Calculated properties

When Cd$_2$Mg$_2$S$_3$Se (No. 65) is calculated with r2SCAN meta-GGA (remark: doubtful), the m$_h$* (harmonic average over directions) is 0.370 m_e.
We ran PET-OMAD-S (machine-learned potential) on buetschliite (CaK$_2$C$_2$O$_6$) (biaxially strained by -1.5% in the (0001) plane) and found that its strain energy is 2.678 meV atom⁻¹ and its ⟨σ$_∥$⟩ (tension positive) is -2.166 GPa.
We ran r2SCAN meta-GGA on VTa$_3$O$_{10}$ (No. 38) and found that its a-axis length is 7.011 Å, its lattice parameter b is 7.035 Å, its c-axis length is 9.271 Å, its calculated density is 5.474 g/cc and its mean nearest-neighbour distance is 1.821 Å.
When SnZrSr$_2$O$_6$ (No. 87) (biaxially strained by +2% in the (110) plane) is calculated with GGA-PBEsol, the c-axis length is 8.408 Å, the calculated density is 5.780 g/cc, the mean nearest-neighbour distance is 2.183 Å, the distance from strontium to the closest atom in its first coordination shell is 2.636 Å, the distance from strontium to the furthest atom in its first coordination sphere is 2.869 Å and the strain component in the direction normal to (110) is -1.161 %.
We ran PBE0@PBE on CdYRbN$_2$ (No. 16) ((100) in-plane biaxial strain of +2.4%, no out-of-plane cell relaxation) and found that its computed minimum direct band gap is 1.731 eV.
When Be$_7$HgTe$_8$ (No. 6) is calculated with r2SCAN meta-GGA, the average distance from the Be site to its 4 nearest neighbors is 2.475 Å.
When AlGa$_3$N$_4$ (No. 6) (Pm chemical order, 33% hetero-pairs) is calculated with DFT-LDA (remark: doubtful: it includes the strain energy of another functional's geometry), the total energy minus that of the Pm configuration in which 38% of pairs are unlike is 0.205 meV atom⁻¹.
When CdCaAsI (No. 25) (at 1 gigapascals) is calculated with SevenNet-0+D3(BJ) (machine-learned potential), the volume per atom is 35 Å³ per atom.
We ran GGA-PBEsol on GaScN$_2$ (No. 12) and found that its calculated density is 5.732 g/cc, its mean nearest-neighbour distance is 2.089 Å, its a-axis length is 10.27 Å, its lattice parameter b is 3.119 Å, its c-axis length is 8.549 Å and its conventional-cell β is 115.0 °.
When ZnMg$_3$O$_4$ (No. 12) (biaxially strained by +0.5% in the (001) plane) is calculated with GGA-PBE, the lowest optical phonon frequency at Γ (imaginary shown as negative) is 138.9 cm^-1.
When WSiC$_2$ (No. 156) (under uniaxial strain of -1.5% in the [11-20] direction, other dimensions fixed) is calculated with MACE-MPA-0 (machine-learned potential), the strain energy is 2.858 meV atom⁻¹ and the longitudinal stress in uniaxial tension (+) or compression (−) is -5.530 GPa.
When TiSi$_2$O$_6$ (No. 21) (at 4 gigapascals) is calculated with GGA-PBE (remark: doubtful), the m$_h$* (harmonic average over directions) is 2.059 m_e.
When In3Ga2AlN6 (Cm) is calculated with PBEsol+D3(BJ), the m$_h$* (harmonic average over directions) is 0.244 m_e.
We ran PBE+D3(BJ) on PtSTe (No. 186) and found that its calculated density is 9.570 g/cc, its mean nearest-neighbour distance is 2.568 Å, its a-axis length is 3.619 Å, its c-axis length is 10.86 Å and its average distance from the Pt site to its 6 nearest neighbors is 2.594 Å.
When InAlPBi (No. 160) is calculated with GGA-PBEsol, the bulk modulus K is 51 GPa.
We ran SevenNet-0 (machine-learned potential) on ZnCdNI (No. 160) and found that its lowest optical phonon frequency at Γ (imaginary shown as negative) is 31.52 cm^-1.